DFT results

With TASK, we obtain for H interstitial near the amorphous Hf0.5Zr0.5O2/amorphous SiO2 interface (z = 0.1 Å into a-Hf0.5Zr0.5O2 (z = 0 at interface 1), nearest bonded atoms 1 O at q = +1 and 1 Hf at q = -1) (remark: one site in one model; includes a wider rearrangement of the stack; not converged with the cell's size; its depth differs with its charge; the same calculation in HSE06 missed its lab check) a trap energy ET − EV for the +1/-1 transition, with respect to the a-Hf0.5Zr0.5O2 valence band of 3.17 eV.